Simulation summary

- cubic perovskite F3KZn, +2.4% equibiaxial strain in (110), other strain components zero: WC electron band mass 0.44 m_0
- spinel CdAl2O4 (Fd-3m), at 4 GPa: GLLB-SC electron band mass 0.38 m_0
- BrCl5Cs2Ge (I4mm), +3% [001] uniaxial strain: r2SCAN electron band mass 0.64 m_0
- As2Be (C2/c), biaxially strained by -0.8% in the (001) plane: LAK (remark: doubtful) electron band mass 0.41 m_0
- C13H6F3I2N (P2_12_12_1): r²SCAN+D3(BJ) electron band mass 4.49 m_0
- Ba3BiNa3Sb2 (P-62m), under +2.4% shear between [11-20] and [0001]: HSE06 electron band mass 0.15 m_0
- CaNaNbO6Pb (F-43m), lattice fixed to that of NaSrPbNbO6: TPSS electron band mass 0.29 m_0
- AlCdCuTe3 (Cm): MVS electron band mass 0.34 m_0
- O3SnZn (R-3c): PBEsol electron band mass 0.17 m_0
- SiCl4 (I-43m), at 1.5 GPa: LDA electron band mass 0.73 m_0
- ordered PbS0.5Te0.5 (R3m), biaxially strained by -0.5% in the (0001) plane: PBEsol electron band mass 0.12 m_0
- C2N4O4S3 (C2/c), -3% equibiaxial strain in (001), other strain components zero: LDA electron band mass 2.92 m_0